DFT results

| Crystal | Symmetry | Case | Method | Result |
|---|---|---|---|---|
| Si₄CGe₃ | Pmm2 | Pb atom occupying a Si lattice site (site 8 of 8), with 12.5% lead | r²SCAN | lattice constant a 3.737 Å; b-axis length 3.828 Å; cell length c 21.79 Å; average distance from the dopant site to its 2 nearest neighbors 2.354 Å; relative change in mean atomic volume 6.184 % |
| Pd₂In₃ | P-3m1 | Ca atom occupying an In lattice site (11-fold site), substitution level 1/18 | r²SCAN | lattice constant a 4.560 Å; cell length c 5.618 Å; average distance from the dopant site to its 11 nearest neighbors 3.085 Å; relative change in mean atomic volume 1.302 % |